HfRhAs (P63mc)
functional: r²SCAN
E_f: -1.02 eV per atom

orthorhombic Ru5ZnAl7 (Cmmm, orthorhombic)
functional: r²SCAN
E_f: -0.66 eV per atom

orthorhombic Th2CoSi3 (Fmmm, orthorhombic)
functional: r²SCAN
E_f: -0.79 eV per atom

tetragonal Ba4CaSiOTe2 (I4/mcm, tetragonal)
functional: r2SCAN+rVV10
E_f: -1.64 eV per atom